First-principles data

Compound, Symmetry, Case, experimental value, Method, Remark, Computed band gap [eV]
beta-silicon nitride, P6_3/m, +1.5% (0001) biaxial strain, unstrained Si3N4 (amorphous): band gap 5.0 eV (298 K), GGA-PBEsol, -, 4.23
TiSnO4, Pnc2, -0.8% uniaxial strain along [010], -, GGA-PBE, -, 2.81
Al2B2N2AsP, P-6m2, [11-20]–[0001] shear strain: +3.6%, -, PBE+D3(BJ), -, 0.00
Mg3ZnO4, Cm, -, -, HSE06@PBE, -, 3.95
In3GaSe3S, P3m1, +1% (0001) biaxial strain, -, PBE+D3(BJ), -, 0.21
Li6NBr3, I4/m, space group Cm before optimization, -, GW (G₀W₀@PBE), -, 3.70
Ti2C, Fd-3m, +3% biaxial strain in the (001) plane, -, GGA-PBEsol, -, 0.00
Mo2SSe3, -, freestanding sheet, -, GFN1-xTB (tight binding), -, 1.28
orthorhombic zinc silicon nitride, Pna2_1, -, -, PBE+D3, -, 3.62
NaPSeTe, P3m1, at p = 4.5 GPa, -, rSCAN, doubtful: the gap is so narrow that the bands may be crossed or inverted, 0.13
Rb3Ag3Bi2, P-6m2, -, -, LDA, -, 0.00
YSi2VO8, I-4m2, -, -, PBEsol0, -, 2.78
MgBeSe4, P2_1/c, at the lattice parameters of MgBeTe4, -, GGA-PBE, -, 1.03
tin(II) bromide iodide (SnIBr), P4/nmm, -, -, PW91, -, 1.32
rock-salt cesium chloride, -, -, "CsCl (CsCl type, Pm-3m): band gap 8.3 eV (mostly low-temperature values)", GW (G₀W₀@PBE), -, 7.65
TlAlBi2, P4/mmm, -, -, WC, -, 0.00
Sr2Br3I, P-6m2, -, -, HSE06@PBE, -, 4.18
Ge4SSe2Te, Pm, +3.6% axial strain in the [100] direction, -, GW (G₀W₀@PBEsol), -, 0.95
MgZnO2, P3m1, -, "Mg0.5Zn0.5O (alloy): band gap 4.5 eV (film, metastable solid solution)", HSE06@PBE, -, 3.30
TiMoN, I-4m2, +1.6% (001) biaxial strain, -, LDA, -, 0.00
MgLa2Ni2, P4/mbm, -1% biaxial strain in the (001) plane, -, GGA-PBEsol, -, 0.00
Cs3AuTe, P63/mmc, at 1 GPa, -, HSE06@PBE, -, 2.48
Na2S, Fm-3m, at 4 GPa, -, GW (G₀W₀@PBE), -, 4.70
MgHgSe2, P3m1, -, -, vdW-DF2, -, 0.18
WMoN2, P3m1, +2% (0001) biaxial strain, -, rVV10, -, 0.00
Zr3Ta2Nb2N7, R3m, at the lattice parameters of Ti3Ta2Nb2N7, -, LDA, -, 0.00
GeSi2O6, C222, at 12 GPa, -, HSE06, -, 6.44
wurtzite beryllium oxide, -, +1% axial strain in the [11-20] direction, unstrained BeO (P63mc): band gap 10.6 eV, GW (G₀W₀@PBE), -, 10.29
rock-salt cesium fluoride, Fm-3m, "+4.5% biaxial strain parallel to (001), zero out-of-plane strain", "unstrained CsF (rocksalt, Fm-3m): band gap 9.9 eV", rev-vdW-DF2, -, 4.82
LaAgTi2O6, P4/mmm, +3.6% (001) biaxial strain, -, HSEsol, -, 3.07
In4Te2SeS, P3m1, -4.5% (0001) biaxial strain, -, PBE+D3(BJ), -, 0.33
Al5GaAs6, P31m, -, -, HSE06@PBE, -, 2.02